- glassy InGaZnO4, O atom (bonded to 1 Ga and 3 Zn; 3.96 Å from the defect) at an O vacancy holding one H (charge -1; as H on metal; the missing O was bonded to 3 In and 1 Ga; nearest metals In at 1.6 Å, In at 1.8 Å, In at 2.2 Å, Zn at 3.5 Å and Ga at 3.6 Å): r2SCAN (remark: such values missed their lab check; a learned potential made the glass; metals trap two of the electrons, and in HSE06 such forms are almost never as stable as charge +1) ¹⁷O quadrupole coupling C_Q (eQV_zz/h) 1.06 MHz, asymmetry parameter η of the electric field gradient tensor 0.68